DFT results

When an F atom (in C5H3F6O2; bonded to C; one of 6 alike) of reacted hexafluoroacetylacetone (enol) (turned into C5H3F6O2 (with H from the slab, on Si)) on fully H-covered Si(110) (one terminal H per top Si) (surface coverage 0.80 nm⁻²) is calculated with HSE06 ΔSCF on r²SCAN+rVV10 geometries (remark: its lab check passed, but had no case like this; other products may be lower), the core-level F 1s binding energy (from the vacuum level of the adsorbate-free surface, calibrated to one measured line) is 693.02 eV.
We ran PBEsol ΔSCF on r²SCAN+rVV10 geometries on an F atom (in F4W; bonded to W; one of 3 alike) of the adsorbed product of the step WF5* → WF4* + F* (earlier: WF6 dissociates at its bond to F) on clean wurtzite ZnO(10-10) (surface coverage 0.75 nm⁻²) (remark: its lab check passed, but had no case like this; the product may have lower forms; less sure, as electrons probably drifted into a level that the hole pulls down) and found that its core-level F 1s binding energy (from the vacuum level of the adsorbate-free surface, calibrated to one measured line) is 690.40 eV.
When a surface F atom (bonded to Al; accepting an H bond from O; 0.1 Å below the adsorbate-free surface's top heavy atom) beside intact adsorbed acetylacetone (enol) on AlN(0001) with a 3:4 ratio of adsorbed F to top-layer Al (surface coverage 1.00 nm⁻²) is calculated with PBEsol ΔSCF on r²SCAN+rVV10 geometries (remark: its lab check passed, but had no case like this; the slab has an unscreened polarization field; the slab's own field lowers the top's lines by roughly 0.55 eV against the substrate's; a bond of the surface opens), the core-level F 1s binding energy (from the vacuum level of the adsorbate-free surface, calibrated to one measured line) is 691.48 eV.
When an F atom (in F4Mo; bonded to Mo; F-Mo 1.80 Å) of reacted MoF6 (split into F4Mo (on Hf and O) and 2 × F (on Hf)) on bare monoclinic HfO2(001) (coverage 0.95 per nm²) is calculated with r²SCAN ΔSCF on r²SCAN+rVV10 geometries (remark: its lab check passed, but had no case like this; the surface is metastable, as it has a lower form; other products may be lower; less sure, as electrons probably drifted into a level that the hole pulls down), the core-level F 1s binding energy (from the vacuum level of the adsorbate-free surface, calibrated to one measured line) is 691.77 eV.
We ran r²SCAN ΔSCF on r²SCAN+rVV10 geometries on an F atom (in F3Si; bonded to Si; one of 3 alike) of reacted SiF4 (split into F3Si (on Ge) and F (on Si)) on p(2×2) asymmetric-dimer phase of clean Si0.5Ge0.5(100) (surface coverage 0.82 nm⁻²) (remark: its lab check passed, but had no case like this; one random arrangement of the alloy; other products may be lower) and found that its core-level F 1s binding energy (from the vacuum level of the adsorbate-free surface, calibrated to one measured line) is 691.70 eV.
We ran r²SCAN ΔSCF on r²SCAN+rVV10 geometries on an F atom (bonded to Cl) of intact adsorbed ClF3 on clean anatase TiO2(101) (surface coverage 0.86 nm⁻²) (remark: its lab check passed, but had no case like this; at best metastable, as a reacted form is lower; less sure, as electrons probably drifted into a level that the hole pulls down) and found that its core-level F 1s binding energy (from the vacuum level of the adsorbate-free surface, calibrated to one measured line) is 690.75 eV.